ilmenite-type NiO₃Ti, Hf dopant on a Ti site (HfTi), sublattice concentration 1/8 / PBEsol (remark: not the ground state) / substitution energy: -0.5 eV